Calculated properties

## Sc4Pt3 (R-3m)
LDA results
average DOS within approximately ±0.2 eV of the Fermi level: 0.662 states/eV per atom